Simulation summary

* junction of amorphous HfO2 and amorphous SiO2 between TiN(001) slabs with its oxygen content raised by 1.7 atoms per square nanometer, N on O's site (2.1 Å into the amorphous SiO2 from the electrode's outer plane; nearest its centre are N at 0.0 Å, Si at 1.7 Å and Ti at 1.7 Å) in a stack: PBEsol on r2SCAN geometries (remark: atoms' shifts narrowly missed their lab check; one small model of the interface; the stack has a lower, rebuilt form) initial-state Si 2p binding-energy shift caused by the defect (one atom 1.7 Å from the defect's centre) -0.57 eV, initial-state Ti 2p binding-energy shift caused by the defect (one atom 1.7 Å from the defect's centre) -1.33 eV, initial-state O 1s binding-energy shift caused by the defect (mean over 3 atoms 2.7 Å from the defect's centre) -0.22 eV, initial-state N 1s binding-energy shift caused by the defect (one atom 2.9 Å from the defect's centre) -0.13 eV, initial-state N 1s binding-energy shift caused by the defect (one atom 3.0 Å from the defect's centre) -0.15 eV, initial-state N 1s binding-energy shift caused by the defect (one atom 3.1 Å from the defect's centre) -0.12 eV
* Si4O5N2 on Si(001), N dangling bond (backed by two Si) with S in place of the N (charge 0; 4.0 Å into the amorphous Si4O5N2 from the interface; nearest its centre are S at 0.0 Å, Si at 2.1 Å and Si at 2.1 Å) in a stack: PBEsol on HSE06 geometries (remark: atoms' shifts narrowly missed their lab check; one small model of the interface) initial-state Si 2p binding-energy shift caused by the defect (mean over 2 atoms 3.8 Å from the defect's centre, the higher in value of 2 sorts there) -0.01 eV, initial-state O 1s binding-energy shift caused by the defect (one atom 3.8 Å from the defect's centre) -0.09 eV
* nitrided SiO2 film on the Si(110) substrate, N dangling bond (backed by two Si) with O in place of the N (charge 0; 0.1 Å into the amorphous SiO2 from the interface; nearest its centre are O at 0.0 Å, Si at 1.6 Å and Si at 1.6 Å) in a stack: PBEsol on HSE06 geometries (remark: atoms' shifts narrowly missed their lab check; one small model of the interface) initial-state Si 2p binding-energy shift caused by the defect (mean over 2 atoms 3.1 Å from the defect's centre) 0.04 eV, initial-state O 1s binding-energy shift caused by the defect (one atom 3.4 Å from the defect's centre) -0.08 eV, initial-state Si 2p binding-energy shift caused by the defect (one atom 3.4 Å from the defect's centre) 0.04 eV, initial-state Si 2p binding-energy shift caused by the defect (mean over 2 atoms 3.6 Å from the defect's centre) 0.02 eV, initial-state O 1s binding-energy shift caused by the defect (one atom 3.7 Å from the defect's centre) 0.03 eV, initial-state Si 2p binding-energy shift caused by the defect (one atom 3.8 Å from the defect's centre, the lower in value of 2 sorts there) -0.16 eV
* nitrided SiO2/4H-SiC (polar faces), interstitial H (charge +1; 2.3 Å into the 4H-SiC from the interface at the C face (000-1) of 4H-SiC; nearest its centre are H at 0.0 Å, C at 1.1 Å and Si at 2.0 Å) in a stack: PBEsol on HSE06 geometries (remark: atoms' shifts narrowly missed their lab check; one small model of the interface) initial-state Si 2p binding-energy shift caused by the defect (one atom 3.1 Å from the defect's centre) 0.35 eV, initial-state C 1s binding-energy shift caused by the defect (mean over 2 atoms 3.1 Å from the defect's centre) 0.27 eV, initial-state Si 2p binding-energy shift caused by the defect (mean over 2 atoms 3.2 Å from the defect's centre) 0.34 eV, initial-state C 1s binding-energy shift caused by the defect (mean over 2 atoms 3.2 Å from the defect's centre) 0.28 eV, initial-state C 1s binding-energy shift caused by the defect (one atom 3.3 Å from the defect's centre) 0.32 eV
* HfO2/SiO2/Si0.75Ge0.25(001) (channel strained to Si), O vacancy with added F (charge +1; at the Si0.75Ge0.25/SiO2 interface at the channel's upper face; nearest its centre are F at 0.0 Å, Si at 1.8 Å and Si at 1.8 Å) in a stack: PBEsol on HSE06 geometries (remark: atoms' shifts narrowly missed their lab check; one small model of the interface; the alloy is an ordered stand-in) initial-state Si 2p binding-energy shift caused by the defect (one atom 3.7 Å from the defect's centre) 0.36 eV, initial-state Ge 2p binding-energy shift caused by the defect (one atom 3.7 Å from the defect's centre) 0.36 eV, initial-state Si 2p binding-energy shift caused by the defect (one atom 3.8 Å from the defect's centre) 0.35 eV, initial-state O 1s binding-energy shift caused by the defect (one atom 3.8 Å from the defect's centre) 0.30 eV, initial-state O 1s binding-energy shift caused by the defect (mean over 3 atoms 3.9 Å from the defect's centre) 0.23 eV, initial-state Si 2p binding-energy shift caused by the defect (mean over 2 atoms 4.2 Å from the defect's centre) 0.28 eV
* nitrided SiO2 on Si-lattice-matched strained Si0.75Ge0.25(110), Si dangling bond (backed by two Si and one Ge) (charge -1; 0.6 Å into the Si0.75Ge0.25 from the interface; nearest its centre are Si at 0.0 Å, Si at 2.4 Å and Si at 2.4 Å) in a stack: PBEsol on HSE06 geometries (remark: atoms' shifts narrowly missed their lab check; one small model of the interface) initial-state Si 2p binding-energy shift caused by the defect (mean over 2 atoms 3.8 Å from the defect's centre) -0.36 eV, initial-state Si 2p binding-energy shift caused by the defect (mean over 3 atoms 3.9 Å from the defect's centre) -0.32 eV, initial-state O 1s binding-energy shift caused by the defect (mean over 3 atoms 4.0 Å from the defect's centre) -0.32 eV, initial-state Si 2p binding-energy shift caused by the defect (one atom 4.0 Å from the defect's centre) -0.36 eV, initial-state Si 2p binding-energy shift caused by the defect (one atom 4.2 Å from the defect's centre) -0.39 eV
* TiN(001)/a-SiO2/TiN(001) stack with 1.7 extra O atoms per nm², O vacancy (3.9 Å into the amorphous SiO2 from the electrode's outer plane; nearest its centre are Si at 1.4 Å, Si at 1.5 Å and O at 2.2 Å) in a stack: PBEsol on r2SCAN geometries (remark: atoms' shifts narrowly missed their lab check; one small model of the interface) initial-state Si 2p binding-energy shift caused by the defect (one atom 1.4 Å from the defect's centre) -0.11 eV, initial-state Si 2p binding-energy shift caused by the defect (one atom 1.5 Å from the defect's centre) -0.12 eV, initial-state O 1s binding-energy shift caused by the defect (one atom 2.2 Å from the defect's centre) 0.07 eV, initial-state O 1s binding-energy shift caused by the defect (one atom 2.5 Å from the defect's centre) -0.06 eV, initial-state O 1s binding-energy shift caused by the defect (mean over 2 atoms 2.6 Å from the defect's centre, the lower in value of 2 sorts there) -0.08 eV, initial-state O 1s binding-energy shift caused by the defect (one atom 2.6 Å from the defect's centre, the higher in value of 2 sorts there) 0.02 eV
* amorphous SiO2 on an amorphous InGaZnO4 substrate, O vacancy (charge 0; 3.2 Å into the amorphous SiO2 from the interface; nearest its centre are Si at 1.3 Å, Si at 1.4 Å and O at 2.2 Å) in a stack: PBEsol on HSE06 geometries (remark: atoms' shifts narrowly missed their lab check; one small model of the interface) initial-state Si 2p binding-energy shift caused by the defect (one atom 1.3 Å from the defect's centre) -0.13 eV, initial-state Si 2p binding-energy shift caused by the defect (one atom 1.4 Å from the defect's centre) -0.11 eV, initial-state O 1s binding-energy shift caused by the defect (one atom 2.2 Å from the defect's centre) 0.10 eV, initial-state O 1s binding-energy shift caused by the defect (one atom 2.5 Å from the defect's centre, the 3rd highest in value of 3 sorts there) -0.06 eV, initial-state O 1s binding-energy shift caused by the defect (one atom 2.5 Å from the defect's centre, the 2nd highest in value of 3 sorts there) 0.03 eV, initial-state O 1s binding-energy shift caused by the defect (one atom 2.5 Å from the defect's centre, the highest in value of 3 sorts there) 0.09 eV
* interface model of orthorhombic Hf0.5Zr0.5O2(100) on a-SiO2, O vacancy (charge 0; 5.8 Å into the amorphous SiO2 from the interface; nearest its centre are Si at 1.2 Å, Si at 1.3 Å and O at 2.1 Å) in a stack: PBEsol on HSE06 geometries (remark: atoms' shifts narrowly missed their lab check; one small model of the interface; the alloy is an ordered stand-in) initial-state Si 2p binding-energy shift caused by the defect (one atom 1.2 Å from the defect's centre) -0.22 eV, initial-state Si 2p binding-energy shift caused by the defect (one atom 1.3 Å from the defect's centre) -0.21 eV, initial-state O 1s binding-energy shift caused by the defect (one atom 2.1 Å from the defect's centre) 0.12 eV, initial-state O 1s binding-energy shift caused by the defect (one atom 2.2 Å from the defect's centre) 0.07 eV, initial-state O 1s binding-energy shift caused by the defect (one atom 2.3 Å from the defect's centre) 0.06 eV, initial-state O 1s binding-energy shift caused by the defect (one atom 2.4 Å from the defect's centre) 0.03 eV
* HfO2/Si(001) interface, O vacancy with added H (charge +3; 0.5 Å into the amorphous HfO2 from the interface; nearest its centre are H at 0.0 Å, O at 1.0 Å and Si at 2.4 Å) in a stack: PBEsol on HSE06 geometries (remark: atoms' shifts narrowly missed their lab check; one small model of the interface; includes a wider rearrangement of the stack; atoms move off their sites; the passivant doesn't stay bonded at the defect) initial-state Si 2p binding-energy shift caused by the defect (one atom 3.1 Å from the defect's centre) 0.24 eV, initial-state O 1s binding-energy shift caused by the defect (one atom 3.4 Å from the defect's centre) -0.14 eV, initial-state O 1s binding-energy shift caused by the defect (one atom 3.5 Å from the defect's centre) 0.83 eV, initial-state Si 2p binding-energy shift caused by the defect (one atom 3.5 Å from the defect's centre) 0.14 eV, initial-state Si 2p binding-energy shift caused by the defect (one atom 3.6 Å from the defect's centre) 0.38 eV, initial-state Si 2p binding-energy shift caused by the defect (one atom 3.8 Å from the defect's centre) 0.19 eV
* slab of GaN with Si3N4-covered polar faces, N vacancy (charge -1; 4.0 Å into the amorphous Si3N4 from the interface at the N face (000-1) of GaN; nearest its centre are Si at 1.3 Å, Si at 2.1 Å and N at 2.3 Å) in a stack: PBEsol on HSE06 geometries (remark: atoms' shifts narrowly missed their lab check; one small model of the interface; a bond of the stack has broken) initial-state Si 2p binding-energy shift caused by the defect (one atom 1.3 Å from the defect's centre) -0.06 eV, initial-state Si 2p binding-energy shift caused by the defect (one atom 2.1 Å from the defect's centre) -0.50 eV, initial-state N 1s binding-energy shift caused by the defect (one atom 2.3 Å from the defect's centre, the lower in value of 2 sorts there) -0.41 eV, initial-state N 1s binding-energy shift caused by the defect (one atom 2.3 Å from the defect's centre, the higher in value of 2 sorts there) -0.20 eV, initial-state N 1s binding-energy shift caused by the defect (one atom 2.6 Å from the defect's centre) -0.29 eV, initial-state N 1s binding-energy shift caused by the defect (one atom 2.7 Å from the defect's centre) -0.27 eV